formula, case, theory, remark, binding energy (positive if bound) relative to interstitial H 5.0 Å into the amorphous SiO2 (Fermi level at mid-gap of amorphous InGaZnO4) [eV]
model 2 of the a-SiO2/a-InGaZnO4 interface with a nearby O vacancy and added H, 0.5 Å into the amorphous InGaZnO4 from interface 2, HSE06 hybrid DFT, "one site in one model; the defect moves or rebonds away from this site; a lower structure may be missing; the passivant doesn't stay bonded at the defect; binding against interstitial H probably comes from the glass's unlike sites, not an attraction; includes a wider rearrangement of the stack; not checked against measurements", 0.36